HSE06 hybrid DFT predicts that a (10-10)-oriented Zn3ZrY2 surface in P-3m1 (12.6 Å slab) (remark: doubtful: it includes the strain energy of another functional's geometry) has a surface energy per unit area of 1.4 J m-2.
r2SCAN meta-GGA gives GaAlSc6O2 in Fmmm a volume per atom of 17 Å3/atom.
PET-OMAD-S (machine-learned potential) gives In replacing Pd (In_Pd) (site 2 of 4) in Al2Pd9Nb in P4/mmm (1-in-36 replacement) a substitutional energy of -0.2 eV.
r²SCAN+rVV10 predicts that Cs2TlMnCl6 in Fm-3m has a N(E) within ~0.4 eV of E_F of 0.159 states/eV per atom, a spin polarization around the Fermi energy of 89.75 % and a maximum local spin moment of 4.048 μ_B.
DFT (PBEsol) predicts that SnMg4SiO8 in C2/m has a calculated largest gap near E_F of 3.072 eV and a calculated energy separation between the highest filled and lowest empty states of 3.072 eV.
r2SCAN meta-GGA gives AuIrRh2Mg4 in C2/m a volume per atom of 15 Å3/atom.
HSE06 hybrid DFT gives CdK2AsH in P2_1/m a cell length a of 7.367 Å, a b-axis lattice constant of 4.551 Å and a lattice parameter c of 8.110 Å.
r²SCAN+D3(BJ)-ATM predicts that Hf substituting for La in SrLa2O4 in Fd-3m (1 in 8) has a total magnetization of the cell of 1 μ_B and a maximum local spin moment of 0.035 μ_B.
GAM predicts that O substituting for N in Ca3ZnN in Pm-3m (1 in 8) (remark: doubtful) has a N(E) within ~0.4 eV of E_F of 0.627 states/eV per atom.
HSE06 hybrid DFT predicts that a neutral Si-on-Sn antisite (Si_Sn) (site 4 of 6) in Sn6GeSi3 in P1 (30 atoms per supercell) has a N(E) within ~0.4 eV of E_F of 0.077 states/eV per atom.
revTPSS gives a (110)-oriented In2PAs surface in Pmn2_1 (8.2 Å slab) an IP of 4.9 eV.
DFT (PBEsol) predicts that a (100)-oriented In3La5 surface in I4/mcm (12.7 Å slab) has a surface energy per unit area of 1.0 J m-2.
DFT (PBEsol) predicts that AgNiCo3Nb in R3m has a calculated E_gap of 0.0 eV.
DFT-LDA gives an atomically thin sheet of MoW4S6Te4 in Cm (1L nanosheet) (remark: doubtful: it includes the strain energy of another functional's geometry) an E_form of -0.6 eV/atom.
N12 gives a (010)-oriented CuRh5Y6 surface in Cmmm (7.2 Å slab) a work function φ of 3.2 eV.
r²SCAN+rVV10 gives a sheet of InSbTe2 in P21/m (1 layer) a cleavage energy E_cl of 0.5 J m-2.
r²SCAN+rVV10 gives SnNi3 in P6_3/mmc a N(E) within ~0.4 eV of E_F of 0.790 states/eV per atom.
HSE06 hybrid DFT gives a (100)-oriented GaIn4AsSb4 surface in I-4m2 (6.7 Å slab) a calculated E_gap of 0.6 eV.
DFT (PBEsol) predicts that Al replacing Ga (Al_Ga) in GaCoRuMn in F-43m (1-in-8 replacement) has a N(E) within ~0.4 eV of E_F of 0.746 states/eV per atom, a spin polarization around the Fermi energy of 75.86 %, a total magnetization of the cell of 24.51 μ_B and a maximum local spin moment of 2.692 μ_B.
r²SCAN+rVV10 predicts that the (101) surface of Ga2Sn2Bi in I4/mmm (7.5 Å film) (remark: doubtful) has a N(E) within ~0.2 eV of E_F of 0.391 states/eV per atom.
r²SCAN+SOC gives a (0001)-oriented Pt6Y2Si surface in R-3m (5.8 Å slab) a N(E) within ~0.2 eV of E_F of 0.533 states/eV per atom.
r2SCAN meta-GGA gives Al replacing Zn (Al_Zn) (site 2 of 4) in Zn4BeSe3Te2 in Imm2 (1-in-12 replacement) a substitutional energy of 1.5 eV.
MS-PBEl gives a (001)-oriented Pd3Ta surface in Pmmn (14.5 Å slab) (remark: doubtful: it includes the strain energy of another functional's geometry) a surface energy per unit area of 1.8 J m-2.
HSE06 hybrid DFT predicts that Hf4NO in P21/c has a calculated E_gap of 0.0 eV.